Simulation summary

| Crystal | System | Method | Remark | Infrared intensity I_⊥ (per cell, field perpendicular to the surface plane) [km/mol] |
|---|---|---|---|---|
| dried amorphous SiO2, with strained, exposed Si and 1.4 free OH per nm² | band of the bend of OH bonded to Si (mixed with the Si-O stretch of OH bonded to Si; one mode per cell) at the reacting site before the step O-H* + HfCl4 → O-HfCl3* + HCl, 1.5 nm² cell | PBEsol | not checked against measurements; one small patch, and a learned potential made the glass | 54 |
| H/Si(111) at 1 ML coverage (one H atop each surface Si) | band of the wag of CH2 bonded to C and N (3 modes per cell) at the reacting site after the step Si-H* + Hf(NEtMe)4 → Si-Hf(NEtMe)3* + HNEtMe, computational cell 1.2 nm² in area | r2SCAN+rVV10 | not checked against measurements; this method's intensities are noisy on Si and Ge, and weak ones by twofold or more; the product may have lower forms | 2.9 |
| β-Si3N4(0001) functionalized with NH2 at 6.0/nm² and NH at 6.0/nm² | band of the rock of NH2 bonded to Si (5 modes per cell) at the reacting site before the step N-H* + Hf(NMe2)4 → N-Hf(NMe2)3* + HNMe2, computational cell 1.5 nm² in area | r2SCAN+rVV10 | not checked against measurements | 7.3 |